{"compound": "Si-doped monoclinic HfO2 (P21/c) with 6.25% of cation sites substituted", "system": "clamped to the polar phase's (001) plane at -3% biaxial strain, in its own lowest orientation, one quasi-random Hf30Si2O64 cell", "method": "r2SCAN+rVV10", "remark": "not checked against measurements", "pseudocubic short-axis length [Å]": 4.838, "intermediate pseudocubic lattice parameter [Å]": 5.112, "max(apc, bpc, cpc) [Å]": 5.360}
{"compound": "gas-phase reaction Sb(NMe2)3 → SbH(NMe2)2 + MeN=CH2", "method": "ωB97M(2)//PBE0-D3(BJ)", "remark": "not checked against measurements", "ΔH‡ (298 K), one step [kJ mol⁻¹]": 248.8}
{"compound": "fluorinated (111) facet of bixbyite In2O3 carrying 3.4 F per square nanometre", "system": "reaction In* + 3 F* + 2 HCl(g) → In vacancy + InFCl2(g) + 2 HF(g) at a top In atom (originally bonded to 3 O and 3 F), 1.78 nm² cell", "method": "RPBE//r2SCAN+rVV10", "remark": "r2SCAN+rVV10 missed its lab check on which materials etch", "overall energy of reaction per atom etched [eV]": 2.72}
{"compound": "alpha-Ga2O3", "space_group": "R-3c", "system": "interstitial H, charge +1, no free-carrier scattering, averaged over directions", "method": "PBEsol (partly with r2SCAN force constants) + T-matrix and Boltzmann transport", "remark": "the same calculation in r2SCAN missed its lab check on dopants that give free carriers; the defect's scattering is probably a little low", "concentration of defects at which the phonon thermal conductivity at room temperature falls by 10% [cm^-3]": 1.9e+20}
{"compound": "clean (100) surface of silicon with p(2×2) ordering of buckled dimers", "system": "C atom (in CHO2; bonded to H and 2 O) of reacted HCOOH (split into CHO2 (on Si) and H (on Si)), coverage 0.85 per nm²", "method": "PBEsol ΔSCF on r2SCAN+rVV10 geometries", "remark": "other products may be lower; less sure, as electrons probably drifted into a level that the hole pulls down", "binding energy Eb of the carbon 1s level with respect to the vacuum level of the surface without adsorbates (calibrated to one measured line) [eV]": 292.74}
{"compound": "the gas-phase reaction TiCp(OiPr)3 → TiCpH(OiPr)2 + Me2CO", "method": "r2SCAN-D4//PBE0-D3(BJ)", "remark": "not checked against measurements", "ΔH‡ (298 K), one step [kJ mol⁻¹]": 198.4}
{"compound": "aqueous-phase peracetic acid oxidation of the Si-Ge bond in a Si(OH)3-GeH3 cluster representing SiGe", "system": "3 further explicit waters, etchant at 1 mol/L, an alternative to the lowest path found, one-step oxidation", "method": "ωB97M-V/SMD//B3LYP-D4", "remark": "this method missed its lab check; ωB97M-V's barriers for Ge and SiGe are far above those from measured etch rates", "effective activation Gibbs energy at 25 °C (maximum rise above the lowest preceding minimum, reactants included) [kJ mol⁻¹]": 92.3}
{"compound": "tetragonal YC2", "space_group": "I4/mmm", "system": "r2SCAN structure", "method": "r2SCAN+SOC + Boltzmann transport with a constant relaxation time", "remark": "the same calculation in r2SCAN missed its lab check on Hall coefficients for a constant mean free path", "ordinary RH at 295 K (H ∥ a, low-field limit, negative if electron-like) [×10⁻¹⁰ m³/C]": -2.47, "low-field ordinary Hall coefficient RH at 295 K for B ∥ c [×10⁻¹⁰ m³/C]": -1.49, "direction-averaged ordinary low-field Hall coefficient RH at 295 K (negative for electrons) [×10⁻¹⁰ m³/C]": -2.14}
{"compound": "wurtzite beryllium oxide", "system": "chlorine incorporated on the oxygen sublattice, charge +1, no free-carrier scattering, 1e20 defects/cm³, averaged over directions", "method": "r2SCAN + T-matrix and Boltzmann transport", "remark": "this method missed its lab check on dopants that give free carriers; the defect's scattering is probably a little low", "lattice thermal conductivity κL at 200 K [W m⁻¹ K⁻¹]": 305, "lattice thermal conductivity κL at 400 K [W m⁻¹ K⁻¹]": 149, "lattice thermal conductivity κL at 600 K [W m⁻¹ K⁻¹]": 102}
{"compound": "ligand substitution [Sn(H2O)5]²⁺ + C3H4N2 ⇄ [Sn(C3H4N2)(H2O)3]²⁺ + 2 H2O in aqueous medium", "system": "ligand, in any protonation state: pyrazole", "method": "ωB97M-V/SMD//B3LYP-D4 with 12 explicit outer waters plus a DLPNO-CCSD(T) correction found without them", "remark": "the same calculation in ωB97M-V/SMD missed its lab check; the method's mean absolute error on like measurements is 2.3 log units", "decadic logarithm of the complexation constant at 25 °C": 1.4}
{"compound": "amorphous silicon oxycarbide with 9% C and no H (modelled as Si42C10O64)", "system": "one CH4 molecule, at one cell's bottleneck, in a ring of 12 Si, 1 C and 11 O atoms, centred 2.7 Å from the nearest atom of the undisturbed glass, closest contact H to O 2.16 Å", "method": "transition-state theory on r2SCAN+rVV10", "remark": "not checked against measurements; the glass is a bond-switching model; uncertain by an order of magnitude or more; a real film may be far more permeable", "cell-specific log10 permeability (mol/(m s Pa), dilute gas, T = 200 °C)": -15.1, "cell-specific log10 permeability (mol/(m s Pa), dilute gas, T = 400 °C)": -14.8, "cell-specific log10 permeability (mol/(m s Pa), dilute gas, T = 900 °C)": -14.3}
{"compound": "gas-phase oxidative addition Ru(tmm)(CO)2 + SiH2Cl2 → Ru(SiH2Cl)(tmm)Cl(CO)2", "system": "tmm: trimethylenemethane", "method": "ωB97X-D3(BJ)", "Hirshfeld atomic charge on ruthenium in reactant 1 [e]": 0.34, "internuclear distance of the reacting Si–Cl bond in the second reactant [Å]": 2.04, "Mayer bond order (MBO) of the reactive Si–Cl bond in the second reactant": 1.18, "Hirshfeld charge at the Si center of the second reactant [e]": 0.35}
{"compound": "O in place of one Ta atom in the top plane of the Ta(110) surface", "system": "O relaxes off the site", "method": "rev-vdW-DF2", "remark": "metastable, as the impurity lies lower away from the site", "signed vertical distance of O above the clean slab's top atoms [Å]": 0.13, "off-centre displacement of the oxygen atom [Å]": 1.71, "distance from the oxygen atom to its nearest tantalum neighbor [Å]": 2.06, "partial charge on O from Bader analysis [e]": -1.27, "maximum atomic displacement d_max in the host [Å]": 0.48}
{"compound": "TaN (tantalum nitride)", "space_group": "P-6m2", "system": "silver incorporated on the nitrogen sublattice", "method": "r²SCAN", "q_Bader(Ag) [e]": -0.84, "local magnetic moment on Ag [μB]": 0.22, "relaxation volume [Å^3]": 17.3, "minimum Ag-Ta distance [Å]": 2.41, "minimum Ag-N distance [Å]": 2.96}
{"compound": "reaction H2* → 2 H* on Ru(0001) precovered with 1.9 dmbd per nm²", "system": "1.59 nm² cell, dmbd: 2,3-dimethylbutadiene", "method": "RPBE//rev-vdW-DF2", "remark": "not checked against measurements; an adsorbed state may be short-lived", "energy change of the surface reaction, each species adsorbed on its own [eV]": -0.70}
{"compound": "amorphous GeS2", "system": "reaction S-S + HF → S-F + H-S of one molecule with one S-S bond, at one 2.06 Å bond picked for a low transition state, with the attacked S bonded to 2 S, and the leaving S to 1 S and 1 Ge at an angle of 96° to the bond", "method": "r2SCAN+rVV10", "remark": "barely checked against measurements; a learned potential made the glass; other bonds change too; probably about 0.2 eV too low, to judge by coupled cluster on molecules", "energy of the transition state with respect to the separated reactants (free molecule and glass) [eV]": 1.80, "ΔE‡ relative to the molecule's lowest minimum beside the bond [eV]": 2.17}
{"compound": "gas-phase reaction TeMe(OSiMe3) → TeMe + OSiMe3", "method": "CCSD(T)//PBE0-D3(BJ)", "remark": "not checked against measurements; spin-orbit coupling is treated only roughly", "bond dissociation energy at 298 K (as an enthalpy) [kJ mol⁻¹]": 277.3}
{"compound": "reactant complex of the gas-phase protolysis WOCl4 + (CH3)3CNH2 → WO((CH3)3CNH)Cl3 + HCl", "system": "singlet", "method": "PBE0-D3(BJ)//ωB97X-D3(BJ)", "remark": "not checked against measurements", "H_rel (298 K, separated reactants as zero) [kJ mol⁻¹]": -98.3}
{"compound": "amorphous InGaZnO4 of low density (5.24 g/cm³)", "system": "Zn atom (bonded to 4 O; 3.02 Å from the defect) at an O vacancy holding one H (charge -1; as H on metal; the missing O was bonded to 2 Ga and 1 Zn; nearest metals Ga at 1.4 Å, Ga at 1.4 Å, Zn at 1.9 Å, Ga at 3.8 Å and In at 3.8 Å)", "method": "r²SCAN", "remark": "not checked against measurements; a learned potential made the glass; metals trap two of the electrons, and in HSE06 such forms are almost never as stable as charge +1; without the cell's charged background, about 0.2 eV higher per unit of positive charge; with the core hole its sign may differ", "initial-state chemical shift of the Zn 1s binding energy from its mean in the defect-free film [eV]": 0.03, "Zn 1s BE shift (initial state only, same atom, defective minus pristine) [eV]": -0.09}
{"compound": "interstitial O at the coincidence interface of Si-terminated CoSi2(111) with two sheets of graphene", "system": "one solute atom per 1.10 nm², matched at 3:7 surface cells, rotated by 10.9°, graphene strained by 0.1% and 0.1%", "method": "RPBE+D4", "remark": "the same calculation in r2SCAN missed its lab check; an idealized interface, with no sites tried inside the graphene", "ΔW_sep per solute atom (Rice-Wang), solute on the CoSi2 fracture surface, negative for embrittlement [eV]": -0.12}
{"compound": "model 2 of the polar SiO2/4H-SiC interfaces", "system": "Si atom (bonded to 4 C at 1.85 to 1.88 Å; 1.8 Å from the defect's centre; 1.4 Å into the 4H-SiC from the interface at the C face (000-1) of 4H-SiC) at a C dangling bond (backed by three Si) (charge 0; spin moment 1 μB; 1.0 Å into the 4H-SiC from the interface at the C face (000-1) of 4H-SiC) in a stack", "method": "HSE06", "remark": "one small model of the interface", "ground-state intrinsic atomic orbital (IAO) charge on the silicon atom [e]": 1.06}
{"compound": "2H-tungsten disulfide", "space_group": "P6_3/mmc", "system": "chlorine-vacancy pair (Cl(S)–V(S)), 2H polytype, at the measured lattice, charge +1, atom: Cl with 3 W at 2.43 Å, part of the defect", "method": "r²SCAN", "net Bader charge on Cl in the ground state [e]": -0.50}
{"compound": "parallel bilayer of H-MoTe2 midway between AbA BcB and AbA CaC stacking", "system": "at +2% biaxial strain, sites lettered from the bottom, anions in capitals", "method": "HSE06-D3(BJ) on r2SCAN+rVV10 geometries", "remark": "not checked against measurements; sensitive to the layer spacing, which this method didn't relax", "relative stacking energy (AbA BcB set to zero) [meV per unit cell]": 45.27}
{"compound": "In-substituted SiGe (F-43m, 3.12% In occupancy on the Si site, 7.3×10²⁰ cm⁻³)", "system": "ordered alloy, periodic array of neutral dopants, at the undoped r2SCAN lattice, no spin-orbit coupling", "method": "LAK on r2SCAN geometries", "remark": "not checked against measurements", "number of valence-band holes per acceptor": 1}
{"compound": "Mo(110), with half a layer of O in threefold hollows (2×1)", "system": "surface O atom (bonded to 3 Mo, and to Ru of the adsorbate; 0.1 Å above the adsorbate-free surface's top heavy atom; one of 2 alike) beside intact adsorbed (benzene)(1,3-cyclohexadiene)ruthenium, coverage 0.89 per nm²", "method": "r2SCAN on r2SCAN+rVV10 geometries", "remark": "partly dissociated, with a bond stretched by over 18%; at best metastable, as a reacted form is lower", "O Bader charge (ground state) [e]": -1.11, "final-state Bader charge of O, including the core-hole charge [e]": -0.77, "range of initial-state O 1s core-level shifts among like atoms (max − min) [eV]": 0.07}
{"compound": "first intermediate in the aqueous cleavage of the Si-Si bond of SiH2-SiH2 in the ring SiH2(SiH2)4 (a cluster model of amorphous silicon) by HF2⁻", "system": "3 further explicit waters, etchant at 1 mol/L, associative path; at this point: adduct", "method": "B3LYP-D4/C-PCM", "silicon–silicon separation along the bond to the leaving group [Å]": 2.339, "d(Si–F) of the new bond [Å]": 1.900, "∠(new bond, bond to LG) [°]": 94}
{"compound": "amorphous SiO2 with 4.1 OH per nm²", "system": "reaction O-[C3H9Si]* + Hf(OtBu)4 → O-Hf(OtBu)3* + [C3H9Si]OtBu (Hf(OtBu)4 = tetrakis(tert-butoxo)hafnium) at a full inhibitor layer of (dimethylamino)trimethylsilane (bound by SiMe3(NMe2) + H* → SiC3H9* + C2H7N; 2.8 per nm²), 1.45 nm² cell", "method": "optB88-vdW//r2SCAN+rVV10", "remark": "not checked against measurements; one patch of a glass that a learned potential made; the slab has a lower form", "ΔE‡ relative to the separated reactants [eV]": 1.61, "barrier height measured from the adsorbed state [eV]": 2.81, "final-state energy with products adsorbed, relative to reactants at infinite separation [eV]": 1.36, "overall energy change of reaction from isolated reactants to isolated products [eV]": -0.42}
{"compound": "wurtzite ZnO with Be on 8.33% of the cation sites", "system": "(0001) film at +1% biaxial strain, one quasi-random Zn44Be4O48 cell, single domain", "method": "PBEsol", "remark": "the same calculation in r2SCAN+rVV10 missed its lab check", "effective d33 of a film clamped by its substrate, along the film normal [pm/V]": 6.40}
{"compound": "gaseous HCOOH", "system": "name: formic acid", "method": "ωB97M-V//ωB97X-D3(BJ)", "change in cation energy upon geometry optimization from the neutral structure [eV]": -0.26}
{"compound": "CuAu-I ordered In0.5Ga0.5As", "system": "arsenic–indium divacancy (V(As)–V(In)), an ordered alloy, in its lowest form at each charge", "method": "r²SCAN", "remark": "not checked against measurements", "V_rel (q = 0) [Å^3]": -6.9, "formation energy sensitivity to equibiaxial tensile strain in the (001) plane for the defect with charge 0, ∂E_form/∂ε [meV/%]": 43, "minimum strain derivative of the defect formation energy over orientations, uniaxial tension along [100] of the tetragonal cell, charge state 0 [meV/%]": -19, "formation energy change per unit tensile strain under uniaxial stress along [100] (tetragonal axes), highest value over orientations, q = 0 [meV/%]": 61}
{"compound": "a-InGaO (In:Ga = 3:1)", "system": "O atom (bonded to 2 In and 1 Ga; 3.66 Å from the defect) at an O vacancy (charge 0; the missing O was bonded to 3 In; nearest metals In at 1.8 Å, In at 2.2 Å, In at 2.3 Å, In at 2.8 Å and Ga at 3.8 Å)", "method": "HSE06 on r2SCAN geometries", "remark": "such values missed their lab check; a learned potential made the glass", "C_Q(¹⁷O) [MHz]": 3.00}
{"compound": "m-hafnium oxide", "system": "sulfur incorporated on the oxygen sublattice, on the O site with 3 Hf neighbours at a mean 2.08 Å, net spin 0 μB at charge +6 and 1 μB at charge +5, in a metastable form at charge +6", "method": "HSE06", "remark": "it has rearranged away from the named sites; the same atoms are lower as another defect; one charge is never the lowest (negative U); an unsure charge correction; such energies were too low in their lab check", "vertical photoluminescence energy for electron capture at charge +6 [eV]": 1.99}